First-principles data

Q: What does HSE06 give for Sr on Hf's site next to Ta on Hf's site in monoclinic HfO2 in P21/c (in its lowest form at each charge) (remark: the supercell may bias an open shell's anisotropy; not checked against measurements)?
A: The lowest of the three principal elastic dipole components, charge -2, Fermi level pinned to the VBM (positive = lattice dilation) is 9.4 eV, the intermediate principal value of the elastic dipole tensor (positive = expansive) for charge state -2, Fermi level at the VBM is 14.7 eV and the highest principal component of the elastic dipole tensor, P_max (charge state -2, Fermi level at the valence band maximum, positive for expansion of the host) is 23.2 eV.

Task: estimate the HSE06 result for Ni on Zn's site in ZnTe in F-43m (in its lowest form at each charge) (remark: not checked against measurements).
Answer: lowest of the three principal elastic dipole components, charge -1, Fermi level pinned to the VBM (positive = lattice dilation) -3.4 eV, intermediate principal value of the elastic dipole tensor (positive = expansive) for charge state -1, Fermi level at the VBM -1.9 eV and highest principal component of the elastic dipole tensor, P_max (charge state -1, Fermi level at the valence band maximum, positive for expansion of the host) -1.9 eV

Task: estimate the r2SCAN result for B on Si's site next to interstitial Na in alpha-quartz SiO2 in P3221 (in its lowest form at each charge) (remark: not checked against measurements).
Answer: lowest principal value of the force dipole tensor at defect charge q = 0 (positive when it dilates the crystal) -3.7 eV, intermediate eigenvalue of the elastic dipole tensor in charge state 0 (positive for lattice expansion) -2.0 eV and highest principal component of the elastic dipole tensor, P_max (charge state 0, positive for expansion of the host) 5.3 eV

Task: estimate the r2SCAN result for the beryllium–arsenic complex (Be_Ga–As_N) in hexagonal GaN (lowest-energy configuration for each charge state) (remark: not checked against measurements).
Answer: lowest principal value of the force dipole tensor at defect charge q = 0 (positive when it dilates the crystal) 8.9 eV, intermediate eigenvalue of the elastic dipole tensor in charge state 0 (positive for lattice expansion) 10.8 eV and highest principal component of the elastic dipole tensor, P_max (charge state 0, positive for expansion of the host) 12.2 eV